r2SCAN + SOC predicts that LaFeAl₃ [Pm-3m] has a magnetocrystalline anisotropy constant of -0.045 MJ/m³ and an E_MCA of -0.027 meV per magnetic atom. r2SCAN+rVV10 gives ZnS2O6F2 [P-3] (at 300 K) an a-axis lattice thermal conductivity of 2.5 W/m·K, a b-direction phonon thermal conductivity kph of 2.5 W/m·K and a lattice thermal conductivity along the c axis of 0.83 W/m·K. r2SCAN + SOC predicts that Ti₃FeAs₂ [P-4m2] has an orbital magnetic moment of iron with spins along c of 0.043 μ_B and an orbital contribution to the Fe magnetic moment with spins oriented along the a axis of 0.046 μ_B. r2SCAN with HSE06 band edges predicts that Y_{Dy} in B-type Dy₂O₃ (4i site, fractional coordinates 0.47, 0, 0.19, growth regime where this defect forms most readily) (remark: further charges may be stable) has an energy of formation for net charge 0 with the electron chemical potential at the VBM of 0.01 eV.